DFT results

Q: What does DFT (r2SCAN) give for Mo-for-Al substitution at the (211) twin boundary in θ-CuAl2 (1.36 solute atoms/nm²) (remark: may include another fault beside the boundary)?
A: The smallest distance between an molybdenum atom and any aluminum atom is 2.59 angstrom, the smallest distance between an molybdenum atom and any copper atom is 2.74 angstrom, the Bader-analysis charge state of the molybdenum solute (negative = electrons gained) is -0.90 e and the solute-induced expansion normal to the boundary (relative to the clean boundary) is 0.02 angstrom.